[RPBE + harmonic transition-state theory on rescaled rev-vdW-DF2 geometries and vibrations] inward migration of oxygen at the Co/Si-terminated (110) surface of CoSi2, O coverage 4.9 nm⁻² (4 per cell), least strongly bound atom, lowest-energy adsorption site → lowest-energy subsurface site (depth ≤ 2.15 Å), others stay on the surface (remark: not checked against measurements): log₁₀ rate constant (s⁻¹) at 200 °C = -19.2, log₁₀ rate constant (s⁻¹) at 300 °C = -13.6, log₁₀ rate constant (s⁻¹) at 400 °C = -9.7